Simulation summary

Compound; Space group; Functional; Remark; Result
BaCaSn; P4/nmm; r2SCAN meta-GGA; -; theoretical bandgap energy 0.4 eV
ZrTi2AgN; P4/mmm; DFT-LDA; without LO-TO splitting; ω_max(Γ) 657 cm-1
Na3Li3TePo2; Imm2; HSE06 hybrid DFT; -; theoretical bandgap energy 2.5 eV
PdPtS4Cl4; P-1; r²SCAN+D3(BJ); -; ΔEf -0.5 eV/atom